DFT results

According to PBE, rhombohedral Ge2SiC (No. 160) (under 6 GPa pressure) (remark: doubtful) has a distance from carbon to the furthest atom in its first coordination sphere of 2.046 Å. At the PBEsol level, monoclinic NbTaC (No. 10) (biaxially strained by -1% in the (001) plane) shows a distance from carbon to the furthest atom in its first coordination sphere of 2.184 Å and a perpendicular strain ε⊥ along the (001) normal of 0.742 %.